Calculated properties

WMo$_2$SnS$_8$ [P3m1, No. 156] / PBEsol+DMFT / largest lasting moment of a d shell in the paramagnet: 0.003 μB / largest instantaneous moment of a d shell: 1.751 μB
GdTi$_2$Ir$_2$ [Fmmm, No. 69] / DFT-r2SCAN / bulk modulus: 153 GPa
wurtzite-stannite copper zinc silicon selenide, Ge$_{Cu}$ center, 1 in 8 / DFT (LDA) (remark: doubtful) / net spin moment of the cell: 0.114 μB / largest spin moment on one atom: 0.044 μB
SrCuGe (100) [I4$_1$md, No. 109], 8.6 Å film / SG4 / work function: 3.01 eV
Nb$_3$W$_4$Mo (110) [P4mm, No. 99], 11.2 Å film / DFT-r2SCAN / surface energy: 2.96 J/m2
ordered In$_{0.25}$Ga$_{0.75}$As$_{0.5}$Sb$_{0.5}$ [C2, No. 5], V$_{In}$[0] center, 32-atom cell, from the pure elements / DFT-HSE06 (remark: doubtful: it includes the strain energy of another functional's geometry) / formation energy: 3.25 eV
MgLa$_2$ (110) [P4/mmm, No. 123], 7.9 Å film / HSEsol / density of states within about 0.2 eV of the Fermi level: 1.051 states/eV per atom
ScCoAl$_5$ [P4/mmm, No. 123], Fe$_{Co}$ center, 1 in 4 / DFT-r2SCAN / density of states within about 0.4 eV of the Fermi level: 0.336 states/eV per atom
Ge$_4$Si$_3$ [I-4m2, No. 119], Ge$_{Si}$[0] center (site 2 of 3), 70-atom cell / B3PW91 / calculated widest gap near the Fermi level: 1.405 eV / calculated gap between filled and empty levels: 1.405 eV
CaBiBS4 [P-1], neutral S vacancy (site 1 of 3), 28-atom cell, from the pure elements / r²SCAN+D3(BJ) / formation energy: 3.48 eV
WAlO$_4$ [Cmmm, No. 65], B$_{O}$ center (next to 1 Al and 2 W), 25% B / DFT-PBEsol / density of states within about 0.4 eV of the Fermi level: 0.395 states/eV per atom
RuNbO4 [P-421m], Se substituting for O (next to 1 Nb and 2 Ru), 1 in 16 / SevenNet-l3i5 (machine-learned potential) / substitution energy: 3.40 eV